crystal & functional & remark & result \\
\hline
amorphous Ge$_{22}$As$_{19}$S$_{59}$ (at.%) & hybrid DFT (HSE06) & a learned potential made the glass & theoretical E$_g$ excluding tail states 2.75 eV \\
amorphous SiO$_{1.505}$N$_{0.33}$ & DFT (r2SCAN) & a learned potential made the glass & ε(0) 4.60 \\
a-Si–B–Al–O–N (23.4 at.% Si, 8.7 at.% B, 5.7 at.% Al, 49.8 at.% O and 12.4 at.% N) & DFT (r2SCAN) & a learned potential made the glass & ε(0) 4.57 \\
amorphous (ZrO$_2$)$_{0.588}$(La$_2$O$_3$)$_{0.176}$(HfO$_2$)$_{0.235}$ & r²SCAN with HSE06's shift & a learned potential made the glass & theoretical Tauc band gap 5.15 eV; n at 633 nm 2.138 \\
amorphous Zn38Ge30W20In12 oxide & r²SCAN with HSE06's shift & a learned potential made the glass & theoretical Tauc band gap 3.92 eV; n at 633 nm 1.913 \\
amorphous In$_{11}$As$_{50}$Te$_{39}$ (at.%) & r²SCAN with HSE06's shift & a learned potential made the glass; this method failed a lab check: Tauc gap, between like materials & theoretical Tauc band gap 0.720 eV \\
amorphous W57Si31Nb12 & DFT (r2SCAN) & a learned potential made the glass & volumetric mass density 13.44 g/cm3; average number of nearest neighbors per atom 12.3; avg. bond length 2.811 Å; formation energy per atom 0.0386 eV per atom \\
amorphous Ge$_{27}$Sb$_{15}$Te$_{29}$Se$_{29}$ (at.%) & DFT (r2SCAN) & a learned potential made the glass & ε(0) 24.5 \\
amorphous Si oxynitride with 23% N & r²SCAN with HSE06's shift & a learned potential made the glass & theoretical Tauc band gap 5.48 eV; n at 633 nm 1.578 \\
amorphous Ge$_{25}$Si$_8$Se$_{24}$S$_{43}$ (at.%) & r²SCAN with HSE06's shift & a learned potential made the glass; this method failed a lab check: Tauc gap, between like materials & theoretical Tauc band gap 1.97 eV \\
amorphous As$_{13}$Te$_{56}$S$_{31}$ (at.%) & r²SCAN with HSE06's shift & a learned potential made the glass; this method failed a lab check: Tauc gap, between like materials & theoretical Tauc band gap 0.752 eV \\
amorphous (ZrO$_2$)$_{0.529}$(TiO$_2$)$_{0.413}$(Bi$_2$O$_3$)$_{0.058}$ & DFT (r2SCAN) & a learned potential made the glass & ε(0) 26.0 \\